At the DFT (PBEsol) level, the (100) face of UCuPO (P4/nmm, No. 129) (3.7 Å thick) shows a work function of 4.01 eV.

At the r2SCAN+D3(BJ) level, Ge_{Sb} in CaCu2Sb2O4Se2 (C2/m, No. 12) (1-in-8 replacement) shows a lattice constant a of 5.268 Å, a lattice constant b of 5.268 Å, a lattice constant c of 13.02 Å, a mean distance from the doped site to its 4 nearest neighbours of 1.809 Å and a change in volume per atom of -0.278 %.

According to DFT (r2SCAN), Ta3W (R-3m, No. 166) has a volume of 17.4 Å³ per atom.

At the MACE-MPA-0 (machine-learned potential) level, Mg4ZrTiO8 (P-1) shows a shear modulus (Hill average) of 61.74 GPa, a Young's modulus (Hill average) of 160.3 GPa, a highest zone-centre vibration of the computed cell of 687.5 cm⁻¹, an energy of mixing from Mg2ZrO4 and Mg2TiO4 in the C2/m structure of 9.139 meV/atom, a Poisson's ratio (Hill average) of 0.298 and a longitudinal speed of sound in a polycrystal of 7.963 km/s.

At the hybrid DFT (HSE06) level, Li_{Ga} (12-fold site) in ZrIrGa5 (P4/mmm, No. 123) (1-in-20 replacement) shows a density of states within about 0.4 eV of the Fermi level of 0.285 states/eV per atom.

At the rMS-RPBEl level, La2YNi2B2N3 (I4/mmm, No. 139) shows a density of states within about 0.4 eV of the Fermi level of 0.398 states/eV per atom.

At the vdW-DF2 level, Bi substituting for S (next to 6 Mg) in Mg6CdZnS8 (P4/mmm) (1 in 16) (remark: doubtful) shows a net spin moment of the cell of 0.258 μB and a largest spin moment on one atom of 0.083 μB.

At the r2SCAN+rVV10 level, As substituting for O (site 1 of 4) in Zn2SiO4-V (Imma) (1 in 16) (remark: doubtful: it includes the strain energy of another functional's geometry) shows a substitution energy of 7.87 eV.